DFT results

Crystal, System, Theory, Remark, Average length of the stretching bonds [Å]
OH-terminated α-cristobalite SiO2(101) with 4.9 single Si-OH groups per nm², "band of the Si-O stretch of OH bonded to Si (mixed with the motion of the slab's own bonds; 2 modes per cell) at the reacting site after the step O-H* + SiH2I2 → O-SiH2I* + HI, slab model with a cell area of 1.6 nm²", rev-vdW-DF2, the product may have lower forms, 1.640